DFT results

| compound | symmetry | system | method | remark | result |
|---|---|---|---|---|---|
| Cd3ZnSe4 | #156 | -0.75% biaxial strain in the (0001) plane | PBE+D3(BJ) | - | directionally averaged hole effective mass (harmonic mean) 0.203 m0 |
| AlCl3 | #12 | at 2 GPa | PBE+D3(BJ) | - | static dielectric constant ε_0 5.8 |
| LiHNb2O6 | R3 | at 6 GPa | DFT (PBE) | - | calculated band-gap energy 2.99 eV |
| VNbSe4 | P-6m2 | - | vdW-DF-cx | - | calculated band-gap energy 0.00 eV |
| ferroelectric LiTaO3 | R3c | +0.75% uniaxial strain along [11-20] | DFT (r2SCAN) | - | energy relative to the unstrained structure 0.393 meV/atom; uniaxial tensile stress (negative in compression) 1.583 GPa |
| Cs2PtBr3F3 | #42 | - | DFT (r2SCAN) | doubtful | directionally averaged hole effective mass (harmonic mean) 1.321 m0 |
| WO2F2 | Pmc21 | +2% biaxial strain in the (100) plane, other dimensions held | DFT (LDA) | - | calculated minimum direct band gap 3.133 eV |
| PtNi3SiGe3 | #6 | -1.6% biaxial strain in the (001) plane | DFT (PBE) | - | average DOS within approximately ±0.2 eV of the Fermi level 0.340 states/eV per atom; energy relative to the unstrained structure 5.364 meV/atom; avg. in-plane stress (+ = tension) -3.824 GPa |